Calculated properties

Task: estimate the r2SCAN+rVV10 result for rhombohedral ZrGaS2(0001) surface in R-3m.
Answer: surface energy 0.19 J/m²